Calculated properties

a-InGaZnO<sub>4</sub> at a low density of 4.75 g/cm³, O atom (bonded to 1 In, 1 Ga and 1 Zn; 2.68 Å from the defect) at an O vacancy holding two H (charge 0; as two H on metals; the missing O was bonded to 2 In and 1 Zn; nearest metals In at 2.1 Å, In at 2.5 Å, Zn at 2.5 Å, Zn at 2.6 Å and Zn at 3.7 Å)
functional: r²SCAN
remark: such values missed their lab check; a learned potential made the glass
nuclear quadrupole coupling constant C_Q of ¹⁷O: 5.03 MHz
asymmetry parameter η of the electric field gradient tensor: 0.83

P adatom on Al/Ir-terminated IrAl(110)
functional: RPBE//rev-vdW-DF2
remark: the same calculation in rev-vdW-DF2 missed its lab check
E<sub>f</sub> (vs. PH<sub>3</sub>(g), H<sub>2</sub>(g)): -1.02 eV

M-phase (P21/c) ZrO<sub>2</sub> (-101) film with 8 layers of metal ions and vacuum on both sides, 5 H<sub>2</sub>O(ads) per side per cell, cell area 35 Å²
functional: one-shot HSE06 on r²SCAN+rVV10 orbitals and geometries
remark: the same calculation in r2SCAN+rVV10 missed its lab check
surface energy γ (mean of both faces, relative to the crystal and free H2O at 0 K): -0.60 J/m2
integral adsorption energy per H<sub>2</sub>O, starting from the uncovered film (negative for exothermic uptake): -0.869 eV

single Ru impurity in organosilicate low-k glass (SiCOH) with one methyl group for each three Si, total cell charge 0, mean over cells of the lowest-energy site
functional: HSE06 on r²SCAN geometries
remark: not checked against measurements; the glass is a bond-switching model
insertion energy relative to an isolated Ru atom: -1.39 eV

bare monoclinic HfO2(-111), surface Hf atom (bonded to 6 O, and to N of the adsorbate; 1.2 Å below the adsorbate-free surface's top heavy atom) beside reacted SiMe3(NHSiMe3) (split into C3H9Si (on O) and C3H10NSi (on Hf)), coverage 0.76 per nm²
functional: r²SCAN+rVV10
remark: other products may be lower
shortest Hf–O bond: 2.06 angstrom
maximum Hf–O bond length: 2.36 angstrom
interatomic distance of the Hf-N bond (substrate to adsorbate): 2.10 angstrom

amorphous In-Ga-Zn oxide (In:Ga:Zn = 10:1:1), O atom (of a hydroxyl; neighbours In at 2.10 Å (which has 6 O), In at 2.20 Å (6 O), In at 2.27 Å (6 O); H at 1.037 Å; 1.04 Å from the defect) at interstitial H (charge +1; as a hydroxyl; nearest metals In at 2.5 Å, In at 2.6 Å, In at 2.8 Å, In at 2.9 Å and In at 2.9 Å), 1 eV broadening, energy scale calibrated to ZnO's measured peak
functional: r²SCAN with a full core hole
remark: not checked against measurements; a learned potential made the glass; the structure isn't a minimum in HSE06; includes a lasting rearrangement of the glass
O K-edge XAS peak cross-section (1st of 2 peaks): 0.63 Mb
σ<sub>peak</sub> (O K-edge, 2nd of 2 peaks): 1.48 Mb

clean p(2×2)-reconstructed Si<sub>0.5</sub>Ge<sub>0.5</sub>(100) surface with asymmetric dimers, reaction BCl3 → BCl2* + Cl*, at a gas pressure of 10 Pa, in a 1.22 nm² simulation cell
functional: transition-state theory on r²SCAN+rVV10
remark: this method missed its lab check on sticking probabilities; no saddle was found; one random arrangement of the alloy; the product can fall back, so it assumes a further step that takes 1 s
log10 of the net rate per site in s⁻¹ at 150 °C, ignoring competing reactions: 4.4
log10 of the net rate per site in s⁻¹ at 250 °C, ignoring competing reactions: 4.3
log10 of the net rate per site in s⁻¹ at 350 °C, ignoring competing reactions: 3.1
log10 of the net rate per site in s⁻¹ at 450 °C, ignoring competing reactions: 1.1

dried amorphous SiO<sub>2</sub> surface with strained, exposed Si and a free OH density of 1.4 nm⁻², C atom (bonded to 2 H, C and N; one of 3 alike) of intact adsorbed NEt3, 0.69 nm⁻² coverage
functional: r²SCAN ΔSCF on r²SCAN+rVV10 geometries
remark: its lab check passed, but had no case like this; one small patch, and a learned potential made the glass; the surface is metastable, as it has a lower form
C 1s binding energy (referenced to the vacuum level of the adsorbate-free surface, calibrated to one measured line): 292.08 eV

clean (100) surface of TiN, reaction Mo(PhEt)2 → Mo(PhEt)* + PhEt* (Mo(PhEt)2 = bis(ethylbenzene)molybdenum) at a full inhibitor layer of ethanol (bound by EtOH → C2H5O* + ½ H2; 6.7 per nm²), at a gas pressure of 10 Pa, in a 1.78 nm² simulation cell
functional: transition-state theory on optB88-vdW//r²SCAN+rVV10
remark: not checked against measurements; a structure isn't fully relaxed; a surface atom is drawn up, over an unknown barrier; from a constrained structure, not a true saddle; its electronic state is in doubt; with estimated vibrations
log10 of the first-order rate constant for reaction of the adsorbed species, in s⁻¹, at 250 °C: -66.1

PO(ads) on Ru(10-15)
functional: RPBE//rev-vdW-DF2
remark: the same calculation in rev-vdW-DF2 missed its lab check
ΔE<sub>f</sub> (vs. H<sub>2</sub>O(g), PH<sub>3</sub>(g), H<sub>2</sub>(g)): -2.03 eV

the Σ5 (310)[001] symmetric tilt grain boundary in rock-salt MgO
functional: r²SCAN
remark: not checked against measurements
separation work: 1.51 J/m2

gas-phase dissociative ionization e⁻ + BMe(NMe3) → BMe + NMe3⁺ + 2 e⁻
functional: PBE0-D3(BJ)//ωB97X-D3(BJ)
remark: not checked against measurements
thermochemical reaction threshold ΔE(0 K): 8.19 eV